{"compound": "BaSiF6", "space_group": "R-3m", "method": "diffusion Monte Carlo on cohesion (with LDA's fixed nodes)", "atomisation energy per atom calculated with diffusion QMC [eV per atom]": 5.41}
{"compound": "Cs₄(OH)I₃", "space_group": "P4mm, tetragonal", "method": "diffusion Monte Carlo on cohesion (with LDA's fixed nodes)", "atomisation energy per atom calculated with diffusion QMC [eV per atom]": 3.05}
{"compound": "AlSi₅B₂₃", "space_group": "P1, triclinic", "method": "diffusion Monte Carlo on cohesion (with LDA's fixed nodes)", "atomisation energy per atom calculated with diffusion QMC [eV per atom]": 5.71}
{"compound": "LiSbN2", "space_group": "R-3m", "method": "diffusion Monte Carlo on cohesion (with LDA's fixed nodes)", "atomisation energy per atom calculated with diffusion QMC [eV per atom]": 3.60}
{"compound": "MgB2C2", "space_group": "Cmce", "method": "diffusion Monte Carlo on cohesion (with LDA's fixed nodes)", "atomisation energy per atom calculated with diffusion QMC [eV per atom]": 5.96}
{"compound": "monoclinic ZrO2", "space_group": "P21/c", "measured": "cohesive energy 7.63 eV per atom (monoclinic, atomization enthalpy at 298 K, thermochemical cycle)", "method": "diffusion Monte Carlo on cohesion (with LDA's fixed nodes)", "atomisation energy per atom calculated with diffusion QMC [eV per atom]": 7.67}
{"compound": "Al₄Si₄C₇", "space_group": "R3̄m, rhombohedral", "method": "diffusion Monte Carlo on cohesion (with LDA's fixed nodes)", "atomisation energy per atom calculated with diffusion QMC [eV per atom]": 5.99}
{"compound": "K2NiF4-type Ca2SiO4", "space_group": "I4/mmm", "method": "diffusion Monte Carlo on cohesion (with LDA's fixed nodes)", "atomisation energy per atom calculated with diffusion QMC [eV per atom]": 5.97}
{"compound": "fluorite CaF₂", "measured": "cohesive energy 1548 kJ/mol", "method": "diffusion Monte Carlo on cohesion (with LDA's fixed nodes)", "atomisation energy per atom calculated with diffusion QMC [eV per atom]": 5.45}
{"compound": "CaBe₂As₂", "space_group": "P3̄m1, trigonal", "method": "diffusion Monte Carlo on cohesion (with LDA's fixed nodes)", "atomisation energy per atom calculated with diffusion QMC [eV per atom]": 3.59}
{"compound": "AlSi₄C₄N", "space_group": "R3m, rhombohedral", "method": "diffusion Monte Carlo on cohesion (with LDA's fixed nodes)", "atomisation energy per atom calculated with diffusion QMC [eV per atom]": 6.34}
{"compound": "Cs₄(CN)Br₃", "space_group": "R3m, rhombohedral", "method": "diffusion Monte Carlo on cohesion (with LDA's fixed nodes)", "atomisation energy per atom calculated with diffusion QMC [eV per atom]": 3.67}
{"compound": "BeB₂", "space_group": "F4̄3m, cubic", "method": "diffusion Monte Carlo on cohesion (with LDA's fixed nodes)", "atomisation energy per atom calculated with diffusion QMC [eV per atom]": 5.08}
{"compound": "KClF4", "space_group": "I4/mcm", "method": "diffusion Monte Carlo on cohesion (with LDA's fixed nodes)", "atomisation energy per atom calculated with diffusion QMC [eV per atom]": 2.28}
{"compound": "AlPS₄", "space_group": "I4̄, tetragonal", "method": "diffusion Monte Carlo on cohesion (with LDA's fixed nodes)", "atomisation energy per atom calculated with diffusion QMC [eV per atom]": 3.83}
{"compound": "SiB5C", "space_group": "C2/m", "method": "diffusion Monte Carlo on cohesion (with LDA's fixed nodes)", "atomisation energy per atom calculated with diffusion QMC [eV per atom]": 6.08}
{"compound": "Al₂ZrO₅", "space_group": "Cmcm, orthorhombic", "method": "diffusion Monte Carlo on cohesion (with LDA's fixed nodes)", "atomisation energy per atom calculated with diffusion QMC [eV per atom]": 6.76}
{"compound": "BaBe₂N₂", "space_group": "I4/mcm, tetragonal", "method": "diffusion Monte Carlo on cohesion (with LDA's fixed nodes)", "atomisation energy per atom calculated with diffusion QMC [eV per atom]": 4.81}
{"compound": "Rb₂KZrSeClF₄", "space_group": "Imm2, orthorhombic", "method": "diffusion Monte Carlo on cohesion (with LDA's fixed nodes)", "atomisation energy per atom calculated with diffusion QMC [eV per atom]": 4.54}
{"compound": "fluorite-type SrCl₂", "space_group": "Fm3̄m, cubic", "measured": "cohesive energy 4.277 eV per atom", "method": "diffusion Monte Carlo on cohesion (with LDA's fixed nodes)", "atomisation energy per atom calculated with diffusion QMC [eV per atom]": 4.38}
{"compound": "Sr8ON4", "space_group": "F-43m", "method": "diffusion Monte Carlo on cohesion (with LDA's fixed nodes)", "atomisation energy per atom calculated with diffusion QMC [eV per atom]": 3.61}
{"compound": "SrSiN2", "space_group": "P21/c", "method": "diffusion Monte Carlo on cohesion (with LDA's fixed nodes)", "atomisation energy per atom calculated with diffusion QMC [eV per atom]": 5.39}
{"compound": "P₂ON₂F₂", "space_group": "Fdd2, orthorhombic", "method": "diffusion Monte Carlo on cohesion (with LDA's fixed nodes)", "atomisation energy per atom calculated with diffusion QMC [eV per atom]": 4.62}
{"compound": "Sb(SO4)F3", "space_group": "P212121", "method": "diffusion Monte Carlo on cohesion (with LDA's fixed nodes)", "atomisation energy per atom calculated with diffusion QMC [eV per atom]": 3.92}
{"compound": "Ca₂C₂Te", "space_group": "R3̄m, rhombohedral", "method": "diffusion Monte Carlo on cohesion (with LDA's fixed nodes)", "atomisation energy per atom calculated with diffusion QMC [eV per atom]": 5.11}
{"compound": "ScAlO3 perovskite", "space_group": "Pnma", "method": "diffusion Monte Carlo on cohesion (with LDA's fixed nodes)", "atomisation energy per atom calculated with diffusion QMC [eV per atom]": 6.82}
{"compound": "SrO", "space_group": "P63/mmc", "measured": "SrO (Fm-3m): cohesive energy 1002 kJ/mol (atomization energy of the solid, per formula unit)", "method": "diffusion Monte Carlo on cohesion (with LDA's fixed nodes)", "atomisation energy per atom calculated with diffusion QMC [eV per atom]": 5.09}
{"compound": "Ba3NF3", "space_group": "P21/m", "method": "diffusion Monte Carlo on cohesion (with LDA's fixed nodes)", "atomisation energy per atom calculated with diffusion QMC [eV per atom]": 4.76}
{"compound": "CaAs₂O₆", "space_group": "P3̄1m, trigonal", "method": "diffusion Monte Carlo on cohesion (with LDA's fixed nodes)", "atomisation energy per atom calculated with diffusion QMC [eV per atom]": 4.71}
{"compound": "B₂₄C₃O₂", "space_group": "Cm, monoclinic", "method": "diffusion Monte Carlo on cohesion (with LDA's fixed nodes)", "atomisation energy per atom calculated with diffusion QMC [eV per atom]": 6.37}
{"compound": "LiBe₄P₃", "space_group": "R3̄m, rhombohedral", "method": "diffusion Monte Carlo on cohesion (with LDA's fixed nodes)", "atomisation energy per atom calculated with diffusion QMC [eV per atom]": 3.57}
{"compound": "ScBe4C2N", "space_group": "R3m", "method": "diffusion Monte Carlo on cohesion (with LDA's fixed nodes)", "atomisation energy per atom calculated with diffusion QMC [eV per atom]": 5.38}